Ge2SiN4 (Cc), biaxially strained by -1.5% in the (010) plane / PBEsol (remark: doubtful) / hole eff. mass (directional harmonic avg.): 1.222 m0 / elastic strain energy: 7.638 meV/atom
SnGeSi2O8 (P1), -0.75% uniaxial strain along [001] / GLLB-SC (remark: doubtful) / hole eff. mass (directional harmonic avg.): 3.356 m0
W2SSeTe2 (P3m1) / rev-vdW-DF2 / hole eff. mass (directional harmonic avg.): 0.868 m0
LaBaAlTiO6 (F-43m), lattice fixed to that of LaPbAlTiO6 / PBE (remark: doubtful) / hole eff. mass (directional harmonic avg.): 1.083 m0
YSc2In2N5 (Imm2), +1% biaxial strain in the (001) plane / optB88-vdW (remark: doubtful) / hole eff. mass (directional harmonic avg.): 0.325 m0
strontium gallium hafnium oxide (SrGa2HfO6) (Imm2) / PBE (remark: doubtful) / hole eff. mass (directional harmonic avg.): 1.470 m0
ordered Ge0.25Si0.75O2 (P3) / r²SCAN / hole eff. mass (directional harmonic avg.): 1.906 m0
magnesium tin selenide (MgSnSe2) (P4/nmm) / r²SCAN / hole eff. mass (directional harmonic avg.): 0.860 m0
ordered Ge0.5Sn2.5N4 (Pm) / PBE+D3(BJ) (remark: doubtful: the gap is so narrow that the bands may be inverted) / hole eff. mass (directional harmonic avg.): 1.504 m0
Cd4SSeTe2 (Pm), under 1.5 GPa / PBE (remark: doubtful) / hole eff. mass (directional harmonic avg.): 0.451 m0
PbSnO2, sheet, +0.5% uniaxial strain in its plane, at right angles to a shortest lattice vector / LDA / hole eff. mass (directional harmonic avg.): 4.326 m0 / elastic strain energy: 0.038 meV/atom / σ_2D (uniaxial, tensile positive): 0.063 N/m
ordered AlP0.4As0.6 (R3m) / PBE+D3(BJ) / hole eff. mass (directional harmonic avg.): 0.294 m0 / G_VRH: 44.24 GPa / isotropic Young's modulus in the Voigt–Reuss–Hill (VRH) scheme: 111.6 GPa / C11: 145.8 GPa / C12: 48.77 GPa
SnF2Br2 (Cmmm), biaxially strained by -2.4% in the (010) plane / rVV10 (remark: doubtful) / hole eff. mass (directional harmonic avg.): 2.929 m0
ordered Sn0.5Si0.5O2 (P2), [010] axis strained by +2%, remaining dimensions unchanged / mBJ / hole eff. mass (directional harmonic avg.): 7.369 m0
Na3V6N11 (P4bm), at 2.5 GPa / r²SCAN+rVV10 / hole eff. mass (directional harmonic avg.): 1.539 m0
MgZnO2 (R-3m), -1.2% uniaxial strain along [0001] / PBE+D3 (remark: doubtful) / hole eff. mass (directional harmonic avg.): 1.105 m0
indium aluminum oxide (InAlO3) (R32), [1-100] axis strained by +2.25%, remaining dimensions unchanged / LDA (remark: doubtful) / hole eff. mass (directional harmonic avg.): 1.681 m0
GaBAs2 (P-4m2), under 4 GPa / PBE / hole eff. mass (directional harmonic avg.): 0.163 m0
TiSiO4 (Cmmm) / PBEsol / hole eff. mass (directional harmonic avg.): 1.787 m0
strontium lead hafnium oxide (SrPbHf2O6) (Fm-3m) / SCAN (remark: doubtful) / hole eff. mass (directional harmonic avg.): 1.485 m0
lanthanum lutetium oxide (La3LuO6) (Pm) / PBE / hole eff. mass (directional harmonic avg.): 2.140 m0
HfZrSeS3O2, atomically thin sheet, -1% equibiaxial in-plane strain / LDA / hole eff. mass (directional harmonic avg.): 0.315 m0 / elastic strain energy: 2.030 meV/atom / mean in-plane 2D stress (positive = tensile): -1.432 N/m
aphthitalite (K3NaS2O8), under 5 GPa / GLLB-SC (remark: doubtful) / hole eff. mass (directional harmonic avg.): 5.135 m0
ordered Ga0.25Al0.75N (Pm), biaxially strained by +2% in the (010) plane / LDA / hole eff. mass (directional harmonic avg.): 0.642 m0
α-Si3N4, biaxially strained by +1% in the (0001) plane / PBE+D3(BJ) / hole eff. mass (directional harmonic avg.): 1.386 m0
scandium aluminum indium oxide (ScAlIn2O6) (R3) / PBEsol (remark: doubtful) / hole eff. mass (directional harmonic avg.): 2.434 m0
GeSiO4 (Pmn21), +3% shear strain between [001] and [100] / r²SCAN / hole eff. mass (directional harmonic avg.): 1.287 m0 / elastic strain energy: 4.669 meV/atom / shear stress σ_s: 5.835 GPa
barium zirconium lead oxide (Ba2ZrPbO6) (Fm-3m), (111) biaxial strain, ε_∥ = +1.5%, ε_⊥ = 0 / r²SCAN (remark: doubtful) / hole eff. mass (directional harmonic avg.): 1.348 m0
HfZr3O8 (Cmmm), on the lattice of HfSn3O8 / r²SCAN / hole eff. mass (directional harmonic avg.): 1.869 m0
CsCuF2 (R-3m) / PBE (remark: doubtful) / hole eff. mass (directional harmonic avg.): 4.969 m0
InGa5As3P3 (P3m1) / r²SCAN / hole eff. mass (directional harmonic avg.): 0.276 m0
InAl3PAs3 (Pm), -1.6% [001] uniaxial strain / LDA / hole eff. mass (directional harmonic avg.): 0.230 m0